r2SCAN+rVV10 predicts that TiCr5 (C2/m) has an enthalpy of formation of 0.23 eV/atom.
r2SCAN meta-GGA gives Al4GeHfO10 (Amm2) a static dielectric constant κ of 17.5.
r2SCAN meta-GGA gives AsBeCs (P63/mmc) (remark: doubtful) a mean high-frequency relative permittivity of 6.774 and a mean long-wavelength refractive index of 2.603.
r2SCAN meta-GGA gives BeCdSSe (P3m1) an enthalpy of formation of -0.79 eV/atom.
rVV10 gives Mo3S5Te3Ti (P3m1) a volume per atom of 21.5 Å³ per atom.
PET-OMat-S (machine-learned potential) predicts that AsCaGeRu2 (I4mm) has a c44 of 47.45 GPa, a VRH Poisson's ratio of 0.265, a polycrystalline longitudinal elastic wave velocity v_l of 5.050 km/s, a transverse sound velocity v_t of the polycrystalline aggregate of 2.855 km/s and an elastic Debye temperature θ_D of 357.8 K.
DFT (PBEsol) predicts that As4Mo2TaW (Amm2) has a DOS within ~0.2 eV of E_F of 0.403 states/eV per atom, a Voigt–Reuss–Hill shear modulus of 117.3 GPa, a modulus of elasticity (Hill average) of 294.7 GPa, a VRH Poisson's ratio of 0.257, a polycrystalline longitudinal elastic wave velocity v_l of 5.700 km/s and a transverse sound velocity v_t of the polycrystalline aggregate of 3.262 km/s.
MS-PBEl gives TaMo2 (Cmcm) (remark: doubtful: it includes the strain energy of another functional's geometry) an enthalpy of formation of -0.12 eV/atom.
HSEsol predicts that SrAlF6 (Fm-3m) (on the lattice of CaAlF6) has a minimum optical phonon frequency ω_min at the Γ point (imaginary modes negative) of -99.74 cm⁻¹.
DFT (PBEsol) predicts that Mo3S12W (P1) has a hole conductivity effective mass (directional harmonic mean) of 1.017 mₑ.
MACE-MPA-0+D3(BJ) (machine-learned potential) gives CdMg4S2Se3 (R3m) a compression modulus of 53 GPa.
PET-OMAD-S (machine-learned potential) gives Cu4GeHg2S8Si (Pm) a Voigt–Reuss–Hill shear modulus of 26.74 GPa, a modulus of elasticity (Hill average) of 71.95 GPa, a frequency of the highest optical mode at Γ in the computed cell of 489.9 cm⁻¹, an alloy formation enthalpy from the Pmn21 parent compounds Cu2HgSiS4 and Cu2HgGeS4 of 0.616 meV/atom, a VRH Poisson's ratio of 0.345 and a polycrystalline longitudinal elastic wave velocity v_l of 4.534 km/s.
r2SCAN meta-GGA gives ReRh2 (Immm) a volume per atom of 13.9 Å³ per atom.
r2SCAN meta-GGA predicts that La2Hf2O7 (C2/m) has a ρ_calc of 6.244 g/cm³, an average nearest-neighbor distance of 2.045 Å, an a of 7.123 Å, a lattice parameter b of 10.09 Å, a lattice constant c of 5.624 Å and a β angle of the conventional unit cell of 100.8 °. As measured, La2Hf2O7 (pyrochlore, Fd-3m) has a density of 7.84 g/cm³.
LDA+SOC predicts that B3InSb4 (P-4m2) has a DOS within ~0.2 eV of E_F of 0.134 states/eV per atom.
DFT (PBEsol) predicts that CaI6RbSb (P312) has a compression modulus of 8 GPa.
DFT (PBEsol) gives YZnSbO (P4/nmm) a volume per atom of 18.9 Å³ per atom.
HSE06 hybrid DFT predicts that AsBaSb (P21/m) has a volume per atom of 32.5 Å³ per atom.
DD-RSH-CAM predicts that Al2GaN4Sc (Cm) (-2% [001] uniaxial strain) has a calculated lowest direct bandgap of 5.130 eV.
vdW-DF3-opt1 gives SbTaTi (I4/mmm) (strained +5.4% in shear between [001] and [110]) a DOS within ~0.2 eV of E_F of 0.632 states/eV per atom, a ΔE vs. the undeformed cell of 5.636 meV/atom and a tangential stress of 1.784 GPa.
PET-OMat-S (machine-learned potential) predicts that RbMgSbBr6 (P312) has a minimum optical phonon frequency ω_min at the Γ point (imaginary modes negative) of 28.67 cm⁻¹.
HSE06 hybrid DFT predicts that Al4As3GaP2 (Imm2) has a calculated lowest direct bandgap of 2.229 eV.
rVV10 gives PbZnS2 (Pmn21) (at 4 GPa) a minimum optical phonon frequency ω_min at the Γ point (imaginary modes negative) of 26.56 cm⁻¹.
r2SCAN+SOC predicts that Ta3W5 (I-4m2) has a calculated band-gap energy of 0.00 eV.
r2SCAN meta-GGA predicts that Ge2HfO8Si (Cmm2) has a minimum optical phonon frequency ω_min at the Γ point (imaginary modes negative) of 86.34 cm⁻¹, a κ_l,avg (300 K) of 12.62 W m-1 K-1 and a mean phonon thermal conductivity κ_ph at 300 K, excluding phonon-isotope scattering of 12.80 W m-1 K-1.
DFT (PBEsol) gives Cu2GaAlO4 (Pnnm) (remark: doubtful) a κ_l,avg (300 K) of 23.93 W m-1 K-1 and a mean phonon thermal conductivity κ_ph at 300 K, excluding phonon-isotope scattering of 24.29 W m-1 K-1.
HISS predicts that CuRh3 (I4/mmm) (remark: without LO-TO splitting) has a highest optical phonon frequency at Γ of 256 cm⁻¹.
r2SCAN meta-GGA predicts that Y2ScInN4 (P4/mmm) (-1.5% biaxial strain in the (001) plane, other dimensions held) (remark: without LO-TO splitting) has a highest optical phonon frequency at Γ of 508 cm⁻¹.
PET-MAD-S 1.6 (machine-learned potential) predicts that C6HfSi4Ti (Cm) has an enthalpy of formation of -0.23 eV/atom.
HISS predicts that TaWCoRu5 (Immm) has a calculated band-gap energy of 0.00 eV.
HSE06 hybrid DFT predicts that Al2Ga2InN5 (R3m) has a calculated lowest direct bandgap of 2.086 eV and a hole conductivity effective mass (directional harmonic mean) of 0.648 mₑ.
AM05 predicts that Ge2O9Si2Sn (C2) has a mean high-frequency relative permittivity of 3.644 and a mean long-wavelength refractive index of 1.909.